DFT results

- ordered BaMgAl0.75Ga0.25 (No. 107): DFT-PBEsol volume 31 Å³ per atom
- Rb2PdBr4Cl2 (I4/mmm), (101) surface, 17.6 Å film: sX-LDA (remark: doubtful: it includes the strain energy of another functional's geometry) surface energy 0.1 J/m²
- Ba5V5O14 (P-3m1): AM05 density of states within about 0.4 eV of the Fermi level 0.393 states/eV per atom, spin polarisation near the Fermi level 40.56 %, largest spin moment on one atom 1.684 μB
- Ir3Mo (No. 194), tantalum atom occupying a molybdenum lattice site (Ta_Mo), 1 in every 6 substituted: DFT-PBEsol lattice constant a 5.487 Å, lattice constant c 4.382 Å, mean distance from the doped site to its 12 nearest neighbours 2.739 Å, change in volume per atom 0.518 %
- Fr2MoOCl5 (I4mm), (100) surface, 10.9 Å film: r2SCAN+D3(BJ)-ATM (remark: doubtful: it includes the strain energy of another functional's geometry) surface energy 0.2 J/m²
- Au3Pd8, film, in (100) orientation,, ~8 Å thick ({510} of the parent cubic lattice), outermost Pd replaced by Ag: DFT-r2SCAN density of states within about 0.2 eV of the Fermi level 1.091 states/eV per atom
- Ga2InP3 (100) surface (No. 5), 17.7 Å thick film: DFT-HSE06 mean distance to the nearest neighbour 2.385 Å, distance between the film's outermost nuclei 16.22 Å, shortest distance between two atoms 2.309 Å
- ordered Hf0.375Zr0.5Ti0.125N (No. 166), sulfur atom occupying a nitrogen lattice site (S_N) (next to 3 Hf and 3 Zr), 1 in every 16 substituted: DFT-HSE06 (remark: doubtful: it includes the strain energy of another functional's geometry) substitution energy 3.0 eV